Computed values

Calculations on an O atom (neighbours Zn at 1.94 Å (which has 4 O), In at 2.07 Å (6 O), In at 2.18 Å (6 O), In at 2.34 Å (6 O); 3.59 Å from the defect) at an O vacancy (charge +2; the missing O was bonded to 2 Ga and 1 Zn; nearest metals Zn at 1.9 Å, Ga at 2.1 Å, Ga at 2.7 Å, In at 3.6 Å and Ga at 3.8 Å) in glassy InGaZnO4 with HSE06 ΔSCF on r2SCAN geometries (remark: not checked against measurements; a learned potential made the glass; includes a lasting rearrangement of the glass; without the cell's charged background, about 0.2 eV higher per unit of positive charge) yield a ΔBE(O 1s) relative to the O mean in the defect-free film of -0.64 eV.